DFT results

According to transition-state theory on ωB97M-V//r2SCAN+rVV10, the reaction Ru(C6H6)(chd) → Ru(C6H6)* + chd (with further changes of bonds; Ru(C6H6)(chd) = (benzene)(1,3-cyclohexadiene)ruthenium) on amorphous Al₂O₃ with 7.2 OH/nm² (1.11 nm² cell, gas at 10 Pa) (remark: r2SCAN+rVV10 missed its lab check on sticking probabilities; a lower path may exist; crowded by its periodic images; includes a surface proton's move; one patch of a glass that a learned potential made; other bonds change too; the slab has a lower form; with estimated vibrations) has a base-10 logarithm of the unimolecular rate constant from the adsorbed state in s⁻¹ at 250 °C of -11.8.

At the transition-state theory on optB88-vdW//r2SCAN+rVV10 level, the reaction [C5H4N]* + Ru(EtCp)2 → EtCp* + [C5H4N]Ru(EtCp)* (Ru(EtCp)2 = bis(ethylcyclopentadienyl)ruthenium) at a full inhibitor layer of pyridine (bound by pyridine → C5H4N* + ½ H2; 4.7 per nm²), less one molecule per cell, on clean W(110) (1.48 nm² cell, gas at 10 Pa) (remark: not checked against measurements; from a constrained structure, not a true saddle; with estimated vibrations) shows a base-10 logarithm of the unimolecular rate constant from the adsorbed state in s⁻¹ at 250 °C of -22.4.

At the transition-state theory on rev-vdW-DF2//r2SCAN+rVV10 level, the reaction O-[C5H13O2Si]* + Hf(OtBu)4 → O-Hf(OtBu)3* + [C5H13O2Si]OtBu* (Hf(OtBu)4 = tetrakis(tert-butoxo)hafnium) at a full inhibitor layer of trimethoxy(propyl)silane (bound by Si(nPr)(OMe)3 + H* → SiC5H13O2* + CH4O; 2.5 per nm²), less one molecule per cell, on amorphous HfO₂ with 6.7 OH/nm² (1.19 nm² cell, gas at 10 Pa) (remark: not checked against measurements; an unconfirmed saddle; crowded by its periodic images; one patch of a glass that a learned potential made; with estimated vibrations) shows a base-10 logarithm of the unimolecular rate constant from the adsorbed state in s⁻¹ at 250 °C of -11.8.

At the transition-state theory on rev-vdW-DF2//r2SCAN+rVV10 level, the reaction O-[C3H9Si]* + Hf(MeCp)2Me2 → O-Hf(MeCp)2Me* + [C3H9Si]Me (Hf(MeCp)2Me2 = dimethylbis(methylcyclopentadienyl)hafnium) at a full inhibitor layer of (dimethylamino)trimethylsilane (bound by SiMe3(NMe2) + H* → SiC3H9* + C2H7N; 2.8 per nm²) on amorphous SiO₂ with 4.1 OH/nm² (1.45 nm² cell, gas at 10 Pa) (remark: not checked against measurements; a higher saddle may lie on the way; one patch of a glass that a learned potential made; the slab has a lower form; with estimated vibrations) shows a base-10 logarithm of the unimolecular rate constant from the adsorbed state in s⁻¹ at 250 °C of -18.2.

According to transition-state theory on rev-vdW-DF2//r2SCAN+rVV10, the reaction [C5H7O2]* + Mo(NtBu)2(NMe2)2 → NMe2* + [C5H7O2]Mo(NtBu)2(NMe2)* (Mo(NtBu)2(NMe2)2 = bis(tert-butylimido)bis(dimethylamido)molybdenum) at a full inhibitor layer of acetylacetone (enol) (bound by Hacac → C5H7O2* + ½ H2; 3.3 per nm²), less one molecule per cell, on bare Mo(110) (1.54 nm² cell, gas at 10 Pa) (remark: not checked against measurements; from a constrained structure, not a true saddle; with estimated vibrations) has a base-10 logarithm of the unimolecular rate constant from the adsorbed state in s⁻¹ at 250 °C of -10.5.

At the transition-state theory on ωB97M-V//r2SCAN+rVV10 level, the reaction Mo(CO)6 → Mo(CO)5* + CO at a full inhibitor layer of benzotriazole (bound by benzotriazole + NH2* → C6H4N3* + NH3; 3.4 per nm²), less one molecule per cell, on a-Si₃N₄ with 4.3 NH₂/nm² and 4.3 NH/nm² (1.16 nm² cell, gas at 10 Pa) (remark: not checked against measurements; its edge-sharing tetrahedra may be unusually reactive; one patch of a glass that a learned potential made; the slab has a lower form; with estimated vibrations) shows a base-10 logarithm of the unimolecular rate constant from the adsorbed state in s⁻¹ at 250 °C of -3.1.

According to transition-state theory on rev-vdW-DF2//r2SCAN+rVV10, the reaction [C6H6N]* + RuCp2 → C5H5* + [C6H6N]Ru(C5H5) (RuCp2 = bis(cyclopentadienyl)ruthenium) at a full inhibitor layer of aniline (bound by aniline → C6H6N* + ½ H2; 4.5 per nm²) on bare TiN(100) (1.78 nm² cell, gas at 10 Pa) (remark: not checked against measurements; from a constrained structure, not a true saddle; its electronic state is in doubt; with estimated vibrations) has a base-10 logarithm of the unimolecular rate constant from the adsorbed state in s⁻¹ at 250 °C of -35.4.

At the transition-state theory on optB88-vdW//r2SCAN+rVV10 level, the reaction [C5H13O2Si]* + HfCl4 → Cl* + [C5H13O2Si]HfCl3* at a full inhibitor layer of trimethoxy(propyl)silane (bound by Si(nPr)(OMe)3 + H* → SiC5H13O2* + CH4O; 2.3 per nm²), less one molecule per cell, on m-ZrO₂(1̄11) hydroxylated with 4.5 bridging OH nm⁻² (1.33 nm² cell, gas at 10 Pa) (remark: not checked against measurements; with estimated vibrations) shows a base-10 logarithm of the unimolecular rate constant from the adsorbed state in s⁻¹ at 250 °C of -18.1.

At the transition-state theory on optB88-vdW//r2SCAN+rVV10 level, the reaction HfI4 → HfI3* + I* at a full inhibitor layer of trimethoxy(propyl)silane (bound by Si(nPr)(OMe)3 → SiC6H15O3* + ½ H2; 1.9 per nm²) on clean Ru(0001) (1.57 nm² cell, gas at 10 Pa) (remark: not checked against measurements; from a constrained structure, not a true saddle; the inhibitors move aside, over an unknown barrier; the top may be a constrained point on the way into the layer; with estimated vibrations) shows a base-10 logarithm of the unimolecular rate constant from the adsorbed state in s⁻¹ at 250 °C of 11.0 and a decadic logarithm of the reaction probability per incident molecule at 250 °C of -0.2.

According to transition-state theory on HSE06-D3(BJ)//r2SCAN+rVV10, the reaction [C6H6N]* + HfCl4 → Cl* + [C6H6N]HfCl3 at a full inhibitor layer of aniline (bound by aniline + OH* → C6H6N* + H2O; 4.2 per nm²), less one molecule per cell, on model native oxide of Cu: Cu₂O(100), bridging OH coverage 5.6 per nm² (1.43 nm² cell, gas at 10 Pa) (remark: not checked against measurements; a surface atom is drawn up, over an unknown barrier; from a constrained structure, not a true saddle; the products lie above the transition state; with estimated vibrations) has a base-10 logarithm of the unimolecular rate constant from the adsorbed state in s⁻¹ at 250 °C of 4.2.

According to transition-state theory on HSE06-D3(BJ)//r2SCAN+rVV10, the reaction Si2H6 → SiH2(SiH3)* + H* (opening one of the surface's Si-Si bonds) on Si(100)-(2×1), with one Cl on each dimer atom (1.18 nm² cell, gas at 10 Pa) (remark: r2SCAN+rVV10 missed its lab check on sticking probabilities; a higher saddle may lie on the way; a lower, reacted state exists; with estimated vibrations) has a base-10 logarithm of the unimolecular rate constant from the adsorbed state in s⁻¹ at 250 °C of -8.8.

At the transition-state theory on optB88-vdW//r2SCAN+rVV10 level, the reaction Mo(MeCp)(CO)2(NO) → C8H6MoNO3* + H* (by C-H scission; Mo(MeCp)(CO)2(NO) = dicarbonyl(methylcyclopentadienyl)(nitrosyl)molybdenum) on clean Co(0001) (0.84 nm² cell, gas at 10 Pa) (remark: r2SCAN+rVV10 missed its lab check on sticking probabilities; other bonds change too; with estimated vibrations) shows a base-10 logarithm of the unimolecular rate constant from the adsorbed state in s⁻¹ at 250 °C of 2.0.

According to transition-state theory on rev-vdW-DF2//r2SCAN+rVV10, the reaction BuSH → SBu* + H* (by S-H scission, on the surface's metal atoms; BuSH = butanethiol) on Cu(100), with half a layer of Cl in fourfold hollows (c(2×2)) (1.01 nm² cell, gas at 10 Pa) (remark: this method missed its lab check on sticking probabilities; other bonds change too; with estimated vibrations) has a base-10 logarithm of the unimolecular rate constant from the adsorbed state in s⁻¹ at 250 °C of -3.3.